When the In3AsS3 (0 1 0) surface (space group No. 8) (8.1 Å thick) is calculated with DFT-HSE06, the electron affinity is 4.16 eV.

When the Ga2Al3As3Sb2 (1 0 0) surface (space group No. 44) (4.1 Å thick) is calculated with MS-B86bl, the electron affinity is 3.73 eV.

When the strontium zirconate (0 0 1) surface (space group No. 15) (5.5 Å thick) is calculated with DFT-r2SCAN, the electron affinity is 2.29 eV.

When the (1 0 0) face of Rb2AgAuH6 (rubidium silver gold hydride) (space group No. 139) (5.8 Å thick) is calculated with DFT-HSE06, the electron affinity is 1.49 eV.

When the K2PdF3Br (0 1 0) surface (space group No. 38) (14.8 Å thick) is calculated with HISS+SOC, the electron affinity is 2.86 eV.

When the CdHg2SeTe2 (1 0 0) surface (space group No. 36) (6.7 Å thick) is calculated with DFT (LDA), the electron affinity is 4.35 eV.

We ran DFT-r2SCAN on the In2Ga3As3Sb2 (1 0 0) surface (space group No. 44) (4.2 Å thick) and found that its electron affinity is 3.69 eV.

When the (001) surface of Ga4SiO8 (space group C2/m) (15.1 Å film) is calculated with DFT-r2SCAN, the electron affinity is 5.15 eV.

We ran DFT (LDA) on a 2D form of WMo3Se4Te4 (remark: doubtful) and found that its electron affinity is 4.41 eV.

When the In4AlP4Sb (11-20) surface (space group No. 8) (8.4 Å thick) is calculated with DFT-r2SCAN, the electron affinity is 3.84 eV.

We ran optB88-vdW on the (11-20) surface of BaTlAs (space group P3m1) (9.2 Å film) and found that its electron affinity is 2.98 eV.

We ran DFT-PBEsol on the (0 0 1) face of Rb2TlBr3 (rubidium thallium bromide) (space group No. 71) (14.3 Å thick) and found that its electron affinity is 1.26 eV.

We ran DFT-HSE06 on the (100) surface of HgZnSe2 (space group Pna21) (3.6 Å film) and found that its electron affinity is 3.78 eV.

We ran DFT-HSE06 on the (10-10) face of LiSnS2 (lithium tin sulfide) (space group No. 166) (4.3 Å thick) (remark: doubtful: a label or description may not fit the structure that was computed) and found that its electron affinity is 4.41 eV.

We ran r2SCAN+rVV10 on the KGeTe3 (0 0 1) surface (space group No. 2) (13.0 Å thick) and found that its electron affinity is 3.15 eV.

When the Ag2HgGeS3Te (0 1 0) surface (space group No. 8) (8.0 Å thick) is calculated with DFT-r2SCAN, the electron affinity is 4.28 eV.

When a (010) film of Bi5Sb7 (about 13 Å thick ({11-20} on the underlying hexagonal axes), with As for the outermost Sb) is calculated with DFT-r2SCAN, the electron affinity is 4.25 eV.

When the (0001) face of AgSnCl3 (silver tin chloride) (space group No. 148) (12.0 Å thick) is calculated with DFT-PBEsol, the electron affinity is 3.90 eV.

We ran DFT-r2SCAN on the (11-20) face of HfZr2S6 (hafnium zirconium sulfide) (space group No. 164) (4.7 Å thick) and found that its electron affinity is 4.79 eV.

We ran HSEsol+SOC on the tellurium dioxide (0 1 0) surface (space group No. 43) (13.2 Å thick) and found that its electron affinity is 2.41 eV.

We ran DFT-r2SCAN on the PbGeTeO6 (11-20) surface (space group No. 149) (5.1 Å thick) and found that its electron affinity is 3.60 eV.

When the (11-20) surface of Ga2Al3As2Sb3 (space group R3m) (4.2 Å film) is calculated with DFT-PBEsol, the electron affinity is 3.79 eV.

When a 2D form of Pt3PdSe8 (platinum palladium selenide) (space group No. 166) (1 ML) is calculated with TM, the electron affinity is 4.73 eV.

We ran r2SCAN+rVV10 on the (0 0 1) face of Rb3Mn2Br7 (rubidium manganese bromide) (space group No. 139) (13.6 Å thick) (remark: not the ground state) and found that its electron affinity is 2.48 eV.

When the (0 1 0) face of Rb3LaCl6 (rubidium lanthanum chloride) (space group No. 12) (8.0 Å thick) is calculated with DFT-HSE06, the electron affinity is 1.57 eV.

When the (100) surface of TiMoVO6 (space group P42nm) (7.0 Å film) is calculated with HISS (remark: doubtful: this k-mesh is coarse for a metal), the electron affinity is 5.28 eV.

When the Sr2Bi2O2S3 (0 1 0) surface (space group No. 12) (7.9 Å thick) is calculated with DFT-HSE06, the electron affinity is 2.28 eV.

We ran HISS on the (001) surface of scheelite-type BaMoO4 (space group I41/a) (12.6 Å film) and found that its electron affinity is 2.33 eV.

When a Te-on-S substitution (Te_S) (site 4 of 4) in a sheet of Hf3TiS4Se4 (substituted fraction x = 1/12) is calculated with EV93, the electron affinity is 4.90 eV.

We ran WC on the (110) surface of zircon-type ScAsO4 (space group I41/amd) (9.5 Å film) and found that its electron affinity is 4.37 eV.

When the (1 1 0) face of CdSn3Te4 (cadmium tin telluride) (space group No. 123) (9.3 Å thick) is calculated with HISS (remark: doubtful), the electron affinity is 3.87 eV.

We ran DFT-HSE06 on the delta-lithium aluminate (1 1 0) surface (5.5 Å thick) and found that its electron affinity is 1.65 eV.